{"compound": "Ca-Pd-Sn compound CaPd₁₂Sn₃", "space_group": "P4/mmm, No. 123", "system": "substitutional Au impurity at the Pd site (site 2 of 5), Au doping level: 4.17%", "method": "DFT (PBEsol)", "density of states within about 0.4 eV of the Fermi level [states/eV per atom]": 0.468}